DFT results

According to r2SCAN+rVV10, La3In4Cl (space group No. 140) (-4.5% equibiaxial strain in (100)) has a density of states within about 0.4 eV of the Fermi level of 0.355 states/eV per atom.

At the AM05 level, TiTaCo2Si2 (space group No. 31) (uniaxial strain ε = +1% along [001]) shows a density of states within about 0.4 eV of the Fermi level of 0.643 states/eV per atom.

According to DFT-PBEsol, Hf3ScTi4Si8 (space group No. 6) (+0.8% equibiaxial strain in (001)) has a density of states within about 0.4 eV of the Fermi level of 0.406 states/eV per atom, an energy relative to the unstrained cell of 1.944 meV/atom and a mean in-plane stress, positive in tension of 2.433 GPa.

According to DFT-PBE, Si2GeSn (space group No. 8) (-0.5% equibiaxial strain in (001)) has a density of states within about 0.4 eV of the Fermi level of 0.089 states/eV per atom, an energy relative to the unstrained cell of 0.607 meV/atom and a mean in-plane stress, positive in tension of -0.754 GPa.

According to DFT-PBEsol, MnFe2Ni9 (space group No. 123) (+1% equibiaxial strain in (001)) has a density of states within about 0.4 eV of the Fermi level of 0.852 states/eV per atom, a spin polarisation near the Fermi level of -35.10 %, a largest spin moment on one atom of 3.238 μB, an energy relative to the unstrained cell of 1.727 meV/atom and a mean in-plane stress, positive in tension of 2.567 GPa.

At the r2SCAN+SOC level, Zr5CuPb3 (space group No. 193) shows a density of states within about 0.4 eV of the Fermi level of 0.736 states/eV per atom.

At the PW91 level, Ba3SrSi8 (space group No. 65) shows a density of states within about 0.4 eV of the Fermi level of 0.528 states/eV per atom.

According to DFT-PBEsol, Co15Al4 (space group P4/mmm) (-3% biaxial strain in the (001) plane, other dimensions held) has a density of states within about 0.4 eV of the Fermi level of 1.477 states/eV per atom, a spin polarisation near the Fermi level of -53.26 %, a largest spin moment on one atom of 1.691 μB and a mean in-plane stress, positive in tension of -13.67 GPa.

According to DFT-PBEsol, TaNb4CrN6 (space group P3m1) (+0.8% uniaxial strain along [11-20]) has a density of states within about 0.4 eV of the Fermi level of 0.305 states/eV per atom, an energy relative to the unstrained cell of 1.013 meV/atom and a uniaxial stress, positive in tension of 4.218 GPa.

At the DFT (LDA) level, ZrVSe4 (space group No. 7) ((001) biaxial strain, ε∥ = +1.6%, ε⊥ = 0) shows a density of states within about 0.4 eV of the Fermi level of 0.388 states/eV per atom, a spin polarisation near the Fermi level of 72.21 %, a largest spin moment on one atom of 1.507 μB, an energy relative to the unstrained cell of 5.812 meV/atom and a mean in-plane stress, positive in tension of 2.703 GPa.

According to rev-vdW-DF2, CuO (space group No. 64) has a density of states within about 0.4 eV of the Fermi level of 0.793 states/eV per atom.

At the GFN1-xTB (tight binding) level, Ti4S3Se4Te (space group No. 156) (remark: doubtful: it relaxed to a cell whose proportions differ from the given one's by over 8%) shows a density of states within about 0.4 eV of the Fermi level of 0.923 states/eV per atom.